First-principles data

compound  space group  system  theory  remark  result
TiCu3Zn4  P4/mmm  -  DFT-r2SCAN  -  D(E) averaged from about 0.4 eV below to about 0.4 eV above EF 0.468 states/eV per atom
Mg2SnSiAs4  I-4  (100)-oriented surface, film thickness 9.0 Å  DFT-PBEsol  -  surface energy 0.80 J m⁻²
Sn2Ge4SeTe5  Pm  Bi substituting for Ge (next to 6 Te), 1 in 8  DFT-r2SCAN  doubtful: the cells may differ in a second way, such as a distortion that only some of them made, so their differences needn't come from the stated change  length of lattice vector a 4.532 angstrom; cell parameter along the b axis 4.214 angstrom; cell parameter along the c axis 18.92 angstrom; ⟨d⟩ from the doped site to its 6 NNs 3.237 angstrom; change in cell volume per atom 1.545 %
Na3Li2SbO5  Cm  -  N12  -  ΔHf -1.61 eV/atom
Cu2SiSSe2  Cmc21  -  DFT-HSE06  -  calculated band-gap energy 1.98 eV
In2GaP3  P21  Pb incorporated on the In sublattice (site 2 of 2), 1 in every 8 substituted  DFT-HSE06  doubtful: it includes the strain energy of another functional's geometry  ΔE_sub 1.89 eV
delta-Pd2Al3  P-3m1  -  optPBE-vdW  -  mean atomic volume 16.4 A^3/atom
Y4GaAsS2  P2/m  O incorporated on the S sublattice (site 2 of 2), 1 in every 8 substituted  DFT-r2SCAN  -  length of lattice vector a 7.007 angstrom; cell parameter along the b axis 3.925 angstrom; cell parameter along the c axis 7.019 angstrom; ⟨d⟩ from the doped site to its 6 NNs 2.687 angstrom; change in cell volume per atom -2.200 %